Ti4RhCu3 (P4mm)
functional: LDA
average DOS within approximately ±0.2 eV of the Fermi level: 0.665 states/eV per atom

TiTaNbAl5 (P4/mmm)
functional: r2SCAN+SOC
average DOS within approximately ±0.2 eV of the Fermi level: 0.314 states/eV per atom

VPd7 (I4/mmm), uniaxial strain ε = +1% along [110]
functional: rVV10
average DOS within approximately ±0.2 eV of the Fermi level: 1.038 states/eV per atom

HfV4 (C2/m)
functional: LDA
average DOS within approximately ±0.2 eV of the Fermi level: 1.542 states/eV per atom

ZrTaAg (P4/nmm)
functional: MS2
average DOS within approximately ±0.2 eV of the Fermi level: 0.870 states/eV per atom

BaSbAs (P21/m)
functional: HISS
remark: doubtful
average DOS within approximately ±0.2 eV of the Fermi level: 0.231 states/eV per atom

MgNi3B (Pm-3m)
functional: LAK
average DOS within approximately ±0.2 eV of the Fermi level: 0.760 states/eV per atom

MgLaCu2Ge2 (P-3m1), in the unit cell of MgLaPd2Ge2
functional: PBEsol
average DOS within approximately ±0.2 eV of the Fermi level: 0.398 states/eV per atom
direction-averaged Drude plasma frequency: 4.359 eV
free-carrier plasma energy in the ab plane: 4.174 eV
Drude plasma frequency for light polarized along c: 4.706 eV
direction-averaged ρλ: 15.58 10⁻¹⁶ Ω m²
basal-plane ρλ: 17.17 10⁻¹⁶ Ω m²

Nb4C3 (C2/m)
functional: r2SCAN+SOC
average DOS within approximately ±0.2 eV of the Fermi level: 0.386 states/eV per atom

TiZn2Si (P4/mmm)
functional: optB88-vdW
average DOS within approximately ±0.2 eV of the Fermi level: 0.316 states/eV per atom
average vF: 5.952 10⁵ m/s

EuFeGe3 (I4mm)
functional: N12
average DOS within approximately ±0.2 eV of the Fermi level: 1.083 states/eV per atom
electron spin polarization in an energy window around EF: 47.58 %
max. atomic spin moment ms: 6.489 μ_B

Sn3Ge2C (I-4m2), uniaxial strain ε = +2% along [001]
functional: HSE06
average DOS within approximately ±0.2 eV of the Fermi level: 0.062 states/eV per atom
strain energy per atom: 2.682 meV/atom
uniaxial stress σ (positive in tension): 1.760 GPa